ThSi2-type YSi2 (I41/amd): calculated and measured properties

### Density
| source | value | notes |
|---|---|---|
| r2SCAN | 4.187 g/cm³ | calculated |
| r2SCAN+rVV10 | 4.21 g/cm³ | calculated |
| PBEsol | 4.292 g/cm³ | calculated |
| expt. | 4.39 g/cm³ | tetragonal, theoretical density |

### Lattice constant a
| source | value | notes |
|---|---|---|
| PBEsol | 3.915 Å | calculated |
| r2SCAN | 3.977 Å | calculated |
| expt. | 4.04 Å | alpha-ThSi2 type |

### Lattice constant c
| source | value | notes |
|---|---|---|
| PBEsol | 14.64 Å | calculated |
| r2SCAN | 14.55 Å | calculated |
| expt. | 13.42 Å | alpha-ThSi2 type |